Simulation summary

DFT-PBEsol gives a (112̄0) slab of Ca₂N (~9 Å thick) a WF of 2.36 eV.
DFT-r2SCAN predicts that TaNbP₂ in Cm has a DOS within ~0.4 eV of E_F of 0.188 states/eV per atom.
BLYP gives the TiVSi₄(010) surface in Amm2 (slab thickness = 7.0 Å) a WF of 3.92 eV.
DFT-r2SCAN predicts that the FePtNi₂(110) surface in Pmmm (slab thickness = 8.4 Å) has a WF of 5.12 eV.
DFT-PBEsol gives a neutral B vacancy (site 2 of 2) in VMoB4 in Pmmm (24-atom cell, from the pure elements) a ΔE_f of -0.28 eV.
r2SCAN+D3(BJ) gives an ultrathin sheet of WMoTe₄ in Cm (2-layer stack) (remark: doubtful) a VBM depth below vacuum of 4.94 eV.
vdW-DF-cx gives the HfTi₂N₃(110) surface in I4/mmm (slab thickness = 8.7 Å) a DOS within ~0.2 eV of E_F of 0.490 states/eV per atom.
PBE+D3(BJ) predicts that NbMoSe4 in Pmmn has a modulus of rigidity (Hill average) of 33.34 GPa and a Hill Young's modulus E_H of 83.37 GPa.
DFT (LDA) gives an ultrathin sheet of rhombohedral Sb₂Te₃ (2-layer stack) (remark: doubtful: the k-points may have missed a band edge, or a crossing of bands) a calculated direct gap E_g,dir of 0.382 eV.
DFT (LDA) gives a neutral Se-on-W antisite in WMoSe4 in P-6m2 (24-atom cell) a M_tot per cell of 0.001 μB and a max. atomic spin moment m_s of 0.000 μB.
r2SCAN+rVV10 gives Ni-site Fe (FeNi) in ThNi₂B₂C in I4/mmm (1/10 substitution) a ΔE_sub of 0.77 eV.
SCAN gives the δ-WN(112̄0) surface (slab thickness = 8.6 Å) a WF of 4.59 eV. Experimentally, WN (phase not stated) has a work function of 5 eV (capacitor top electrode material).